DFT results

| Compound | Space group | System | Functional | Remark | Direct multiphonon electron capture cross-section at 300 K, charge state +1 [cm²] | Direct multiphonon electron capture cross-section at 150 K, charge state +1 [cm²] | Direct multiphonon electron capture cross-section at 450 K, charge state +1 [cm²] | Electron capture coefficient C_n at 300 K by direct multiphonon capture, initial charge state +1 [cm³/s] | E_a of the electron capture cross section around 300 K, defect initially in charge state +1 [eV] |
|---|---|---|---|---|---|---|---|---|---|
| 3C-silicon carbide | F-43m | Si_C, total magnetization (μB): 1 for q = +1, 0 for q = 0 | HSE06 + one-dimensional multiphonon theory | the carrier changes its orbital on the way; other routes probably dominate; such values missed their lab check badly, and real capture can be far faster | 1e-22 | 7.9e-23 | 3e-22 | 2.1e-15 | 0.04 |